1. InGe$_3$N$_3$ (space group P6$_3$mc): r²SCAN crystal density 6.37 g/cc, signed distance to the hull of all other phases (positive above) 181 meV atom⁻¹, atomisation energy per atom 4.00 eV/atom, density of states at the Fermi level 0.14 per eV per atom
2. aluminum niobium molybdenum oxide (AlNbMoO$_7$) (space group P2$_1$/m): r2SCAN+rVV10 crystal density 4.60 g/cc, signed distance to the hull of all other phases (positive above) 78 meV atom⁻¹, atomisation energy per atom 6.29 eV/atom
3. Ca3TeSe2 (space group P-3m1): r²SCAN crystal density 3.99 g/cc, signed distance to the hull of all other phases (positive above) 18 meV atom⁻¹, atomisation energy per atom 4.44 eV/atom
4. cobalt thorium chloride (CoThCl$_6$) (space group P4$_2$/mcm): r2SCAN+U+rVV10 crystal density 3.28 g/cc, signed distance to the hull of all other phases (positive above) 156 meV atom⁻¹
5. AlSiCN (space group P3m1): r²SCAN crystal density 3.24 g/cc, signed distance to the hull of all other phases (positive above) 38 meV atom⁻¹, atomisation energy per atom 6.09 eV/atom
6. strontium niobium oxide (SrNbO$_2$) (space group P-1): r²SCAN crystal density 5.61 g/cc, signed distance to the hull of all other phases (positive above) 77 meV atom⁻¹, atomisation energy per atom 6.09 eV/atom, density of states at the Fermi level 0.15 per eV per atom
7. Ni-Pd-Cu compound Ni$_2$Pd$_3$Cu (space group C2/m): r²SCAN crystal density 10.55 g/cc, signed distance to the hull of all other phases (positive above) 44 meV atom⁻¹, atomisation energy per atom 4.26 eV/atom, density of states at the Fermi level 0.74 per eV per atom
8. Sc$_2$SrSiO$_6$ (space group Cmc2$_1$): r²SCAN crystal density 3.92 g/cc, signed distance to the hull of all other phases (positive above) 98 meV atom⁻¹, atomisation energy per atom 6.62 eV/atom
9. potassium silver fluoride (KAgF$_3$) (space group Pnma): r²SCAN crystal density 4.21 g/cc, signed distance to the hull of all other phases (positive above) -31 meV atom⁻¹
10. cadmium thorium telluride (CdTh$_5$Te$_4$) (space group P4/mmm): r2SCAN+rVV10 crystal density 10.42 g/cc, signed distance to the hull of all other phases (positive above) 58 meV atom⁻¹, atomisation energy per atom 5.31 eV/atom, density of states at the Fermi level 0.56 per eV per atom
11. bismuth cobalt gallium oxide (BiCo$_2$GaO$_5$) (space group P2$_1$/c): r2SCAN+U+rVV10 crystal density 6.75 g/cc, signed distance to the hull of all other phases (positive above) 69 meV atom⁻¹
12. copper palladium telluride (Cu$_4$Pd$_5$Te$_8$) (space group R3m), without spin polarization: r2SCAN+rVV10 crystal density 8.29 g/cc, atomisation energy per atom 3.63 eV/atom, density of states at the Fermi level 0.611 per eV per atom
13. lutetium cobalt ruthenium oxide (Lu$_4$Co$_3$RuO$_{14}$) (space group R-3m): r2SCAN+U crystal density 8.46 g/cc, signed distance to the hull of all other phases (positive above) 25 meV atom⁻¹
14. titanium ruthenium silicide (Ti$_7$Ru$_{10}$Si$_3$) (space group R-3m), without spin polarization: r²SCAN crystal density 8.65 g/cc, atomisation energy per atom 6.39 eV/atom, density of states at the Fermi level 0.135 per eV per atom
15. RbCuCoO2 (space group P-421m): r2SCAN+U crystal density 4.74 g/cc, signed distance to the hull of all other phases (positive above) 151 meV atom⁻¹
16. SnSr$_3$OSe$_4$ (space group Cmcm): r²SCAN crystal density 4.07 g/cc, signed distance to the hull of all other phases (positive above) 189 meV atom⁻¹, atomisation energy per atom 4.18 eV/atom
17. silver zirconium oxide (AgZrO$_3$) (space group P-1): r²SCAN crystal density 5.85 g/cc, signed distance to the hull of all other phases (positive above) 164 meV atom⁻¹, atomisation energy per atom 5.56 eV/atom
18. Zr-Co-Ag compound ZrCo$_2$Ag (space group P3): r²SCAN crystal density 8.88 g/cc, signed distance to the hull of all other phases (positive above) 43 meV atom⁻¹, atomisation energy per atom 4.65 eV/atom, density of states at the Fermi level 0.56 per eV per atom
19. CuMgCrTe3 (space group R3m): r2SCAN+rVV10 crystal density 5.94 g/cc, signed distance to the hull of all other phases (positive above) 104 meV atom⁻¹, atomisation energy per atom 3.33 eV/atom, density of states at the Fermi level 0.23 per eV per atom
20. zirconium nitride (Zr$_2$N) (space group P6$_3$/mmc), without spin polarization: r²SCAN crystal density 6.78 g/cc, atomisation energy per atom 6.69 eV/atom, density of states at the Fermi level 0.305 per eV per atom
21. Y2RuO7 (space group P-1): r2SCAN+rVV10 crystal density 4.56 g/cc, signed distance to the hull of all other phases (positive above) 187 meV atom⁻¹, atomisation energy per atom 5.77 eV/atom
22. SrSb$_2$Te$_4$ (space group Cmcm): r²SCAN crystal density 5.76 g/cc, signed distance to the hull of all other phases (positive above) 84 meV atom⁻¹, atomisation energy per atom 2.87 eV/atom
23. Fe2SeS2 (space group Pmmn): r2SCAN+rVV10 crystal density 3.88 g/cc, signed distance to the hull of all other phases (positive above) 100 meV atom⁻¹, atomisation energy per atom 4.14 eV/atom
24. lanthanum manganese rhodium oxide (LaMnRhO$_4$) (space group P3): r2SCAN+U crystal density 7.03 g/cc, signed distance to the hull of all other phases (positive above) 120 meV atom⁻¹